| Compound | Symmetry | System | Method | Remark | Result |
|---|---|---|---|---|---|
| diamond cubic Si | Fd-3m | nearest-neighbor Ga_Si–Al_Si pair, in its lowest form at each charge | DD-r2SCAN | - | relaxation volume at charge -1, Fermi level at the top of the valence band 8.6 Å³; V_rel (q = -1, EF = CBM) 11.3 Å³; dE_f/dε_∥ ((001) biaxial strain, tension positive, charge state -1, EF = E_VBM) -67 meV/%; dE_f/dε for uniaxial stress ∥ [110] (ε > 0 in tension, q = -1, EF = E_VBM, min. over orientations) -57 meV/%; max ∂E_form/∂ε for [110] uniaxial stress, tension positive, maximum taken over orientations, charge state q = -1, εF = VBM -6 meV/% |
| the reaction RhCp(CO)2* → Rh(CO)2* + (Cp)* on Rh(111) precovered with 10.2 O per nm² | - | 1.57 nm² cell | r2SCAN+rVV10//rev-vdW-DF2 | the same calculation in rev-vdW-DF2 missed its lab check on clean surfaces' barriers; the barrier may be far too high, as the path may not begin at the reactant's lowest pose; DFT didn't follow the whole path; the slab's lower magnetic state isn't used | energy barrier for the surface reaction from the adsorbed initial state 2.44 eV; apparent activation barrier, referenced to the gas-phase reactant -0.55 eV |
| polar orthorhombic (Pca21) ZrO2 with Y on 6.25% of the cation sites and Nb on 6.25% of the cation sites | - | stress-free, one quasi-random Zr28Y2Nb2O64 cell, uniform polarization reversal with oxygen crossing the cation planes, through Pbcm | HSE06 on r2SCAN+rVV10 geometries | - | calculated bandgap energy (at the transition state) 4.8 eV |
| bare Ru(0001) | - | reaction CoCp2 → C10H9Co* + H* (by C-H scission; CoCp2 = bis(cyclopentadienyl)cobalt), 1.01 nm² cell, gas at 10 Pa | transition-state theory on rev-vdW-DF2//r2SCAN+rVV10 | this method missed its lab check on sticking probabilities | Arrhenius parameter Ea for the rate constant from the adsorbed state at 250 °C 0.14 eV; log10 of the rate constant from the adsorbed state in s⁻¹ at 250 °C 10.8; log kb (base 10, backward reaction, s⁻¹) at 250 °C 5.5; log10 of the reactive sticking probability at 250 °C 0.0 |
| nitrogen on the oxygen site near the interface of a-HfO2 on a-InGaZn4O7 | - | 2.7 Å into the amorphous InGaZn4O7 from interface 1 | HISS | one site in one model; a metastable level in HSE06; the glass itself may hold the carrier; includes a wider rearrangement of the stack; the same calculation in HSE06 missed its lab check | E(+2/+1) − EV, with EV of amorphous InGaZn4O7 2.83 eV |
| m-HfO2 | - | Ta_i, charge 0, spin 1/2, about C1 symmetry, nucleus: Hf with 7 O at 2.12 to 2.26 Å and 1 Ta at 2.64 Å, 2.64 Å from the atom with the most spin | PBEsol on HSE06 geometries | - | net spin within the atom's Voronoi cell 0.169 electrons |
| clean InN(11-20) | - | reaction Sc (adatom) + In (top layer) → Sc (top layer) + In (adatom) (incorporation of an adatom), 1.40 nm² cell | r2SCAN+rVV10 | not checked against measurements | incorporation energy E_inc, negative for favourable incorporation -3.57 eV |
| amorphous In-Ga-Zn oxide (In:Ga:Zn = 2:1:2) | - | O atom (neighbours Ga at 1.95 Å (which has 5 O), Zn at 2.08 Å (4 O), In at 2.15 Å (4 O), In at 2.46 Å (6 O); 2.68 Å from the defect) at an O vacancy (charge +1; the missing O was bonded to 1 In, 1 Ga and 1 Zn; nearest metals Ga at 1.7 Å, Zn at 2.0 Å, In at 2.1 Å, In at 3.3 Å and Zn at 3.4 Å) | HSE06 on r2SCAN geometries | not checked against measurements; a learned potential made the glass; the structure isn't a minimum in HSE06; this form is never the stable one in HSE06 | isotropic hyperfine interaction constant of the ¹⁷O nucleus -54.4 MHz; ¹⁷O hyperfine coupling Axx (smallest-magnitude principal value) -38.0 MHz; ¹⁷O hyperfine principal value (intermediate in magnitude) -38.6 MHz; ¹⁷O hyperfine coupling Azz (largest-magnitude principal value) -86.6 MHz |
| amorphous InGaZnO_x (In/Ga/Zn molar ratio 2/1/1) | - | Ga atom (neighbours O at 1.81, 1.81 and 1.85 Å; nearest metal Zn at 2.62 Å; 2.45 Å from the defect) with the most spin in its sphere at an O vacancy holding one H (charge 0; as H on metal; the missing O was bonded to 3 In and 1 Ga; nearest metals In at 1.8 Å, In at 2.4 Å, Ga at 2.5 Å, In at 3.5 Å and In at 3.6 Å) | HSE06 on r2SCAN geometries | not checked against measurements; a learned potential made the glass; this method's Ga and In couplings were 30 to 70% too small in two measured radicals; the isotropic part lacks core polarization; this form is never the stable one in HSE06 | isotropic hyperfine parameter for ⁶⁹Ga 1058 MHz; principal hyperfine parameter Aii(⁶⁹Ga), smallest by absolute value 989 MHz; principal ⁶⁹Ga hyperfine coupling constant of intermediate magnitude 991 MHz; ⁶⁹Ga hyperfine principal value (largest in magnitude) 1195 MHz |
| reaction Mo(CH3NCH2)* → Mo* + CH3NCH2* on Si-terminated hexagonal MoSi2(10-11) | - | - | rev-vdW-DF2 | this method puts whole depositions too far uphill | reaction energy relative to isolated adsorbed species, without coadsorbate interactions 0.15 eV |
| SiC | P63mc | interstitial copper at a (0001) single Shockley-type stacking fault, (3,1) in Zhdanov notation,, 4H polytype, Zhdanov numbers counted towards the Si face, charge +1 | r2SCAN (VASP) | not checked against measurements; uncertain by about 0.005 eV from the potential step across the fault | ΔE_seg (most stable site in or adjacent to the polar fault vs. the side where the guest is lower in energy, < 0 if bound) 0.014 eV |
| gas-phase dissociative electron attachment e⁻ + SiH3(iPr) → SiH2(iPr)⁻ + H | - | - | r2SCAN-D4//ωB97X-D3(BJ) | not checked against measurements | thermodynamic threshold energy at 0 K 2.61 eV |
| the reaction Al(CH3CH(CH2)CH3)(CH3CH(CH3)O)* → Al(CH3CH(CH3)O)* + CH3CH(CH2)CH3* on Al-terminated Al3Ti(110) | - | - | RPBE//rev-vdW-DF2 | this method puts whole depositions too far uphill | reaction energy relative to isolated adsorbed species, without coadsorbate interactions 0.68 eV |
| gaseous SiI2⁺ | - | doublet, cation of: diiodosilylene | ωB97X-D3(BJ) | - | Si–I distance (center to ligand) 2.325 Å; θ_I-Si-I 123 ° |
| amorphous-phase Ga2O3 | - | O atom (of those within 4 Å) whose 1s level changes most at an O vacancy (charge +2) | r2SCAN with half a core hole | such values missed their lab check; a learned potential made the glass; some sites aren't minima in HSE06; some sites include a lasting rearrangement of the glass | max E_centroid across 16 sites for O K-edge XAS (528–548 eV, 1 eV broadening, calibrated on the measured ZnO peak) 539.62 eV; site-to-site variation (1σ) in the O K-edge XAS centroid energy across 16 sites 0.19 eV; O K-edge XAS onset shift vs. the same atom without the defect (mean of 16 sites) 0.02 eV; shift of the O K-edge absorption threshold with respect to the same atom in the absence of the defect, minimum across 16 sites -0.43 eV; O K-edge absorption onset shift relative to the same atom without the defect, maximum over 16 sites 0.62 eV; 1σ spread in the O K-edge onset shift across 16 sites 0.33 eV |
| amorphous In-Ga-Zn oxide (In:Ga:Zn = 1:3:6) | - | Zn atom (neighbours O at 1.96, 2.01, 2.15, 2.20 and 2.41 Å; H at 1.81 Å; nearest metal Zn at 2.82 Å; 1.81 Å from the defect) at interstitial H (charge 0; as H on metal; nearest metals Zn at 1.8 Å, Zn at 1.8 Å, Ga at 2.9 Å, Ga at 2.9 Å and Zn at 3.2 Å) | HSE06 on r2SCAN geometries | a learned potential made the glass; the structure isn't a minimum in HSE06; the isotropic part lacks core polarization; this form is never the stable one in HSE06 | zinc-67 isotropic hyperfine constant -16.5 MHz; ⁶⁷Zn hyperfine principal value (smallest in magnitude) -1.0 MHz; intermediate-magnitude ⁶⁷Zn A-tensor principal component -22.9 MHz; ⁶⁷Zn hyperfine tensor eigenvalue of greatest magnitude -25.7 MHz |